DFT results

Cd incorporated on the Bi sublattice (site 2 of 2) in CaBi2ZrO6 (R3) (1 out of 8) was studied in PET-OMat-S (machine-learned potential), where its substitution energy E_sub equals 0.93 eV.
Within PBEsol, Co substituting for Pt in MnPtCu2 (P4/mmm) (1 in 8) is found to have a substitution energy E_sub of 1.08 eV.
Cd incorporated on the Fe sublattice in cubic perovskite BaFeO3 (1 out of 7) was studied in r2SCAN (remark: doubtful), where its substitution energy E_sub equals 1.49 eV.
Within r2SCAN+rVV10, In incorporated on the Si sublattice (next to 6 Pd and 3 Sc) in ScHfPd4Si2 (Amm2) (1 out of 8) (remark: doubtful: it includes the strain energy of another functional's geometry) is found to have a substitution energy E_sub of 1.10 eV.
Within OFR2, Pt incorporated on the Pd sublattice (next to 3 Ca and 6 In) in CaPdIn (P31m) (1 out of 9) (remark: doubtful: it includes the strain energy of another functional's geometry) is found to have a substitution energy E_sub of -0.43 eV.
Within HSE06, Be incorporated on the Pd sublattice in pyrite-type PdSe2 (1 out of 8) (remark: doubtful: it includes the strain energy of another functional's geometry) is found to have a substitution energy E_sub of 0.24 eV.
Within HSE06, Pb substituting for Sn in BaLa2SnO6 (P21/c) (1 in 4) is found to have a substitution energy E_sub of 2.76 eV.
Within HSE06+D3(BJ), Ta incorporated on the Nb sublattice (4-fold site) in Nb2W2S5Te3 (Pm) (1 out of 4) (remark: doubtful: it includes the strain energy of another functional's geometry) is found to have a substitution energy E_sub of -0.01 eV.
Within OFR2, In incorporated on the Pb sublattice in CsCl-type LiPb (1 out of 16) (remark: doubtful: it includes the strain energy of another functional's geometry) is found to have a substitution energy E_sub of 0.04 eV.
Zn substituting for Al (6-fold site) in Cu2Al3 (P-3m1) (1 in 18) was studied in HSE06, where its substitution energy E_sub equals -0.16 eV.
Ta substituting for Nb (next to 12 Al) in Ti3Nb3Al10 (Cmmm) (1 in 6) was studied in SOGGA (remark: doubtful: it includes the strain energy of another functional's geometry), where its substitution energy E_sub equals 0.44 eV.
Ga incorporated on the Si sublattice (4-fold site) in Co3Si7 (Im-3m) (1 out of 28) was studied in vdW-DF-cx (remark: doubtful: it includes the strain energy of another functional's geometry), where its substitution energy E_sub equals -0.07 eV.
Within PET-OMAD-S (machine-learned potential), Lu incorporated on the Pt sublattice (next to 6 Te) in mitrofanovite Pt3Te4 (1 out of 21) is found to have a substitution energy E_sub of -0.31 eV.
Ru incorporated on the Rh sublattice in Rh4GaAl3 (P4/mmm) (1 out of 16) was studied in HSE06, where its substitution energy E_sub equals 0.30 eV.
Within WC, Ag incorporated on the Au sublattice in AuCoS2 (P2/c) (1 out of 8) (remark: doubtful: it includes the strain energy of another functional's geometry) is found to have a substitution energy E_sub of -0.20 eV.
Pd incorporated on the Ti sublattice in TiS3 (P21/m) (1 out of 8) was studied in r2SCAN+rVV10, where its substitution energy E_sub equals 4.83 eV.